crystal; space group; functional; density [g/cm³]; mean distance to the nearest neighbour [Å]; lattice constant a [Å]; lattice constant b [Å]; lattice constant c [Å]; mean distance from the Rh site to its 12 nearest neighbours [Å]
Mo₂PtRh; Pmm2; r2SCAN meta-GGA; 13.76; 2.725; 2.728; 4.439; 4.884; 2.755